Ir2CoNiAl4 (P4/mmm), neutral O interstitial, 32-atom cell
functional: PBEsol+DMFT
largest lasting moment of a d shell in the paramagnet: 0.589 μB
largest instantaneous moment of a d shell: 1.433 μB

Y4SiGeS2 (I-4m2)
functional: r2SCAN+SOC
density of states within about 0.4 eV of the Fermi level: 0.200 states/eV per atom

BaIn2O4 (Fd-3m)
functional: DFT (PBEsol)
shear modulus (Hill average): 23.90 GPa
Young's modulus (Hill average): 67.14 GPa
elastic constant C11: 131.3 GPa
elastic constant C12: 110.6 GPa
elastic constant C44: 41.37 GPa
Poisson's ratio (Hill average): 0.405

FeIr2 (P-3m1)
functional: DFT (r2SCAN)
lattice constant a: 2.698 Å
lattice constant c: 6.472 Å
density: 17.92 g/cm³
mean distance to the nearest neighbour: 2.609 Å
shortest distance between two atoms: 2.609 Å

S2 Sn1 Te2 W1 (P1, no. 1)
functional: DFT (LDA)
density of states within about 0.4 eV of the Fermi level: 0.363 states/eV per atom

PdAgZn₂ intermetallic (P4/mmm, no. 123), Fe incorporated on the Pd sublattice, site fraction 1/8
functional: DFT (r2SCAN)
remark: doubtful: it includes the strain energy of another functional's geometry
substitution energy: 1.56 eV

indium zirconium chloride (In₂ZrCl₆) (C2/m, no. 12), (001) slab, 5.7 Å thick film
functional: DFT (PBEsol)
electron affinity: 4.14 eV

yttrium iron carbide (Y₂FeC₂) (C2/m, no. 12), (001) slab, 5.6 Å thick film
functional: DFT (PBEsol)
mean distance to the nearest neighbour: 2.043 Å
distance between the film's outermost nuclei: 4.894 Å
shortest distance between two atoms: 1.755 Å

cobalt aluminum germanide (CoAl₆Ge₂) (P6̄2m, no. 189), (101̄0) slab, 11.5 Å thick film
functional: DFT (r2SCAN)
mean distance to the nearest neighbour: 2.466 Å
distance between the film's outermost nuclei: 9.858 Å
shortest distance between two atoms: 2.398 Å

ScTiIrNi intermetallic (F4̄3m, no. 216)
functional: DFT (LDA)
density of states within about 0.2 eV of the Fermi level: 0.894 states/eV per atom
mean Fermi velocity: 3.329 10⁵ m/s

α-cristobalite germanium(IV) oxide(001) surface, 10.8 Å thick film
functional: DFT (r2SCAN)
mean distance to the nearest neighbour: 1.722 Å
distance between the film's outermost nuclei: 9.979 Å
shortest distance between two atoms: 1.629 Å

TiRhZn intermetallic (P3̄m1, no. 164), (112̄0) slab, 4.3 Å thick film
functional: PET-MAD-S 1.6 (machine-learned potential)
surface energy: 1.65 J/m²